{"compound": "amorphous Ga_1Sn_1O_x", "method": "HISS", "remark": "a learned potential made the glass; larger cells give narrower gaps", "theoretical gap with tail states [eV]": 3.63}
{"compound": "Li on Ta's site in amorphous Ta4N", "system": "mean over sites", "method": "PBEsol on r2SCAN geometries", "remark": "not checked against measurements; a learned potential made the glass; only 2 sites gave a value; sites were chosen for an easy hop of the host's atom", "binding energy to a neighbouring Ta vacancy (positive if they attract) [eV]": -0.23, "barrier to hop into a neighbouring Ta vacancy [eV]": 0.28}
{"compound": "W impurity in the coherent twin boundary (Σ3 [1-10](111) symmetric tilt) of FCC Ir", "system": "on Ir sites, solute coverage 3.12 atoms/nm²", "method": "LAK + Landauer transport", "remark": "the same calculation in r2SCAN missed its lab check on pure metals' clean boundaries; may not be converged", "specific resistance added to the clean boundary's [fΩ m²]": 0.202, "specific resistance [fΩ m²]": 0.302, "mean electron reflection probability [%]": 35.9, "Landauer conductance per area [×10¹⁵ S/m²]": 1.190}
{"compound": "sapphire (Al2O3)", "system": "Ga(Al)–Mg(Al) complex, charge +1, spin 1, about C1 symmetry, nucleus: O with 3 Al at 1.86 to 2.04 Å, 6.17 Å from the atom with the most spin", "method": "HSE", "principal ¹⁷O hyperfine value (smallest in size) [MHz]": 29.8, "principal ¹⁷O hyperfine value (middle in size) [MHz]": 30.0, "principal ¹⁷O hyperfine value (largest in size) [MHz]": -127, "core-polarization part of the isotropic ¹⁷O hyperfine coupling [MHz]": 44.1}
{"compound": "Au", "space_group": "Fm-3m", "system": "Na diffusion via vacancies, substitutional on the Au site, paired with V_Au", "method": "r²SCAN", "remark": "this method missed its lab check on differences between solutes", "activation energy of diffusion with equilibrium vacancies [eV]": 0.88, "activation energy of diffusion at a fixed vacancy concentration [eV]": 0.45}
{"compound": "In-Ga-Zn oxide (amorphous, 1:1:2 metal atomic ratio)", "system": "O atom (bonded to 1 In, 1 Ga and 2 Zn; 2.39 Å from the defect) at an O vacancy with one H 3.1 Å away (charge -1; as H on metal; the missing O was bonded to 1 In, 1 Ga and 2 Zn; the metals nearest to the vacant site are In at 1.7 Å, In at 2.1 Å, Zn at 2.2 Å, Ga at 2.7 Å and Zn at 3.2 Å)", "method": "LAK on r2SCAN geometries", "remark": "such values missed their lab check; a learned potential made the glass; metals trap two of the electrons, and in HSE06 such forms are almost never as stable as charge +1; includes a lasting rearrangement of the glass", "quadrupole coupling C_Q of ¹⁷O [MHz]": 3.05}
{"compound": "CO on the Si(100)-(2×1):Br surface, one Br on every dimer atom", "system": "associative (non-dissociative) adsorption at 0.85 nm⁻²", "method": "r2SCAN+rVV10", "remark": "not checked against measurements", "adsorption energy (negative if bound) [eV]": -0.12}
{"compound": "amorphous In2O3", "system": "O atom (bonded to 4 In; 3.00 Å from the defect) at interstitial H (charge +1; as a hydroxyl; nearest metals In at 2.4 Å, In at 2.7 Å, In at 2.8 Å, In at 2.9 Å and In at 3.7 Å)", "method": "HSE06 on r2SCAN geometries", "remark": "such values missed their lab check; a learned potential made the glass", "quadrupole coupling C_Q of ¹⁷O [MHz]": 2.65}
{"compound": "Ni(Me-amd)2 adsorbed on Al/Ni-terminated NiAl(110) precovered with 5.5 C2H5 per nm²", "system": "1.64 nm² cell, Me-amd: N,N'-dimethylacetamidinate", "method": "rev-vdW-DF2", "remark": "the layer rearranges into a lower form than its reference", "net Bader charge on the adsorbate [e]": 0.19, "work function change on adsorption [eV]": -0.21, "highest harmonic wavenumber of the adsorbate [cm-1]": 3049}
{"compound": "bare Ru(0001)", "system": "band of the wag of CH2 bonded to three Ru (one mode per cell) at the reacting site after the step Me* → CH2* + H* (earlier: Me is adsorbed alone), 1.0 nm² cell", "method": "GGA-PBEsol", "remark": "such values missed their lab check in r2SCAN+rVV10; the product may have lower forms", "harmonic wavenumber [cm-1]": 650}
{"compound": "GaP", "system": "Si(Ga)–H(i) complex, charge 0, atom: Si with 1 H at 1.54 Å and 4 P at 2.28 to 2.61 Å, part of the defect", "method": "PBEsol ΔSCF on r2SCAN geometries", "remark": "such values missed their lab check; one k-point can split like atoms by about 0.3 eV; the frozen core may make Si's shifts 10 to 20% too large", "core-level Si 2p binding-energy shift (relative to Si on Ga's site at charge +1) [eV]": -0.81}
{"compound": "reaction of MoO2BrI with HI to form MoO2I2 and HBr in the gas phase", "method": "PBE0-D3(BJ)//ωB97X-D3(BJ)", "remark": "the same calculation in ωB97M-V missed its lab check on transition metals' reaction enthalpies", "reaction enthalpy at 298 K [kJ/mol]": 2.1}